DFT results

Task: estimate the DFT (PBE) result for NbScN2O in Cmmm, no. 65 (+1% strain applied along the [010] axis).
Answer: calculated band gap 1.21 eV

Q: What does revPBE+D3(BJ) give for AlB3N3Sb in Pmm2, no. 25?
A: The volume is 16.7 Å³/atom.

Q: What does DFT (LDA) give for ScAlN2 in R-3m (+2% biaxial strain in the (0001) plane)?
A: The strain normal to the (0001) plane is -0.734 %.

Q: What does DFT (PBEsol) give for willemite-II silicon nitride (-2.4% biaxial strain parallel to (111))?
A: The lattice constant a is 6.379 Å, the density is 3.592 g/cm³, the mean distance to the nearest neighbour is 1.721 Å, the shortest distance from N to its first shell of neighbours is 1.717 Å, the longest distance from N to its first shell of neighbours is 1.738 Å and the strain normal to the (111) plane is 1.164 %.
Experimentally, unstrained Si3N4 (phase not stated) has a density of 3.2 g/cm³ (fiber).

Task: estimate the MEAM (force field) result for CoTi in Pm-3m, no. 221 (+0.75% biaxial strain parallel to (001)).
Answer: volume 12.6 Å³/atom

Task: estimate the DFT (PBEsol) result for Mg4GeBr4 in P-43m, no. 215.
Answer: lowest optical phonon at the zone centre (negative if imaginary) -69.83 cm⁻¹ and birefringence (extraordinary less ordinary index) 0.000

Task: estimate the SevenNet-0 (machine-learned potential) result for Sn2ZnMgO6 in R3, no. 146 (+2% biaxial strain parallel to (11-20)).
Answer: energy relative to the unstrained cell 6.169 meV/atom and mean in-plane stress, positive in tension 4.038 GPa

Task: estimate the MACE-MPA-0 (machine-learned potential) result for NbCdSb2 in P3m1, no. 156.
Answer: lowest optical phonon at the zone centre (negative if imaginary) 25.24 cm⁻¹